{"formula": "pyrite-type nickel diarsenide", "sg": "Pa-3", "experimental value": "NiAs2 (β, rammelsbergite, marcasite type, Pnnm): band gap = 0.05 eV (ceramic, approximate thermal gap from 400-500 K data, sintered sample, resistivity versus temperature)", "xc": "DFT (PBE)", "computed band gap [eV]": 0.0}
{"formula": "TiSi (titanium monosilicide)", "sg": "Cmmm", "xc": "r2SCAN meta-GGA", "volume [Å^3/atom]": 14}
{"formula": "SnSTe", "sg": "F-43m", "case": "(001)-oriented surface, 11.3 Å film", "xc": "DFT (PBE)", "computed band gap [eV]": 0.0}
{"formula": "Pb5Se4Te", "sg": "C2/m", "case": "(100) surface, 12.6 Å film", "xc": "DFT (PBE)", "remark": "doubtful: it includes the strain energy of another functional's geometry", "surface energy per unit area [J m-2]": 0.3}